{"compound": "Ga4NP2As", "space_group": "Pm", "method": "PBEsol0", "remark": "doubtful", "calculated largest gap near E_F [eV]": 0.203, "calculated highest occupied to lowest unoccupied eigenvalue gap [eV]": 0.203}